Computed values

VNbLi2Se4 (11-20) in No. 187, film thickness 5.1 Å | HSE06 | electron affinity: 4.49 eV
ZnCu2Br4 in No. 121 | MACE-MPA-0 (machine-learned potential) | volume: 27.1 Å³/atom
AlPS4 in No. 12 | PBEsol+D3(BJ) | theoretical widest gap near the Fermi level: 1.888 eV | theoretical gap between filled and empty levels: 1.888 eV
A15 Mo3Al in Pm-3n, Sn substituting for Al, 1 in 8 | PBEsol | density of states within about 0.4 eV of the Fermi level: 0.461 states/eV per atom
Cu3RhZr4 in No. 166, neutral zirconium monovacancy (V_Zr) (14-fold site), 32-atom supercell, referenced to the pure elements | HSE06 (remark: doubtful: it includes the strain energy of another functional's geometry) | defect formation energy: 1.91 eV
Rh4MgGe6 (001) in No. 121, film thickness 4.5 Å | optPBE-vdW | work function: 5.00 eV
Ba3Ti2InO9 in P-3m1, neutral Ti interstitial, 30-atom cell, from the pure elements | SevenNet-l3i5 (machine-learned potential) | defect formation energy: -2.62 eV
FeMnGe in No. 157 | LDA | density of states within about 0.4 eV of the Fermi level: 0.916 states/eV per atom | spin polarisation near the Fermi level: -10.44 % | largest spin moment on one atom: 2.852 μB
MgZr5In6 in P-1, Sc substituting for Zr (next to 8 In, 1 Mg and 3 Zr), 1 in 10 | PBEsol | substitution energy: -0.23 eV
Sc6Sb2P in No. 189, neutral antimony monovacancy (V_Sb), 27-atom supercell, referenced to the pure elements | r²SCAN | defect formation energy: 3.97 eV
AlGa2In4P7 in No. 160, neutral phosphorus monovacancy (V_P) (site 3 of 7), simulation box of 42 atoms | r²SCAN | mean outward shift of the defect site's first shell of neighbours: -0.234 Å | largest shift of a host atom: 0.383 Å
ordered In0.5Al0.5S in No. 5 | HSE06 (remark: doubtful) | mean electron mass: 0.39 m_e
YScIn4N6 in C2/m | LDA | volume: 12.5 Å³/atom
ZnMgSi2O6 (001) in No. 15, film thickness 7.4 Å | MACE-MPA-0 (machine-learned potential) | surface energy: 1.34 J/m2
Li3ClI2 in Imm2 | PBEsol (remark: without LO-TO splitting) | top optical phonon: 361 cm-1
ordered ScSe0.8S0.2 in No. 87, tellurium at the selenium position (Te_Se), 1 out of 12 | r2SCAN+SOC | density of states within about 0.4 eV of the Fermi level: 0.493 states/eV per atom
TaZr4N4 in No. 87 | r²SCAN | density of states within about 0.2 eV of the Fermi level: 0.283 states/eV per atom
MoW2TaS8 in No. 1, neutral sulfur monovacancy (V_S) (site 6 of 8), simulation box of 24 atoms | optPBE-vdW (remark: doubtful: the average over energy may be far from the value at the Fermi level itself, and can even change the other way) | density of states within about 0.4 eV of the Fermi level: 0.164 states/eV per atom
Ga2In5AlTe4Se4 in No. 6 | r2SCAN+D4 | theoretical band gap: 0.49 eV
ZrF4 (001) in No. 14, film thickness 7.7 Å | PBEsol | electron affinity: 5.13 eV
Co5InAl4 in P4/mmm, (101) surface, 5.6 Å film | HSE06 (remark: doubtful) | work function: 4.04 eV
Al2Y4La (10-11) in No. 166, film thickness 13.5 Å | r²SCAN | density of states within about 0.2 eV of the Fermi level: 1.280 states/eV per atom
Ag2S3 (100) in No. 43, film thickness 9.0 Å | r²SCAN | ionization energy: 5.71 eV
Ga4N3As in No. 6, antimony at the arsenic position (Sb_As), 1 out of 4 | LDA (remark: doubtful: it includes the strain energy of another functional's geometry) | substitution energy: 1.94 eV